When NbRu₄Co₃ [Cmm2, #35] (at 1.5 gigapascals) is calculated with DFT-PBEsol, the mean atomic volume is 12.6 Å³ per atom. When C₄H₅N₃O₅ [P-1, #2] (+1.5% (001) biaxial strain, out-of-plane dimension fixed) is calculated with r2SCAN+D3(BJ), the computed Eg is 2.85 eV. When LaNiBi [P6₃/mmc, #194] is calculated with rMS-RPBEl, the mean atomic volume is 24.8 Å³ per atom. When MgGaSiN₃ [Cc, #9] is calculated with PBE0, the computed Eg^dir is 5.824 eV. We ran WC+SOC on Pb₂CdNSb [P4/mmm, #123] and found that its computed Eg is 0.00 eV. We ran DFT-PBEsol on IrPt₅Cu₄ [P4/mmm, #123] and found that its computed Eg is 0.00 eV. When PtTa₂Te₆ [C2/m, #12] (at 1 gigapascals) is calculated with rev-vdW-DF2, the D(E) averaged from about 0.2 eV below to about 0.2 eV above EF is 0.415 states/eV per atom. We ran DFT-r2SCAN on TiNb₆Pb [Amm2, #38] (same cell size and shape as TiNb₆Ga) and found that its D(E) averaged from about 0.2 eV below to about 0.2 eV above EF is 0.948 states/eV per atom.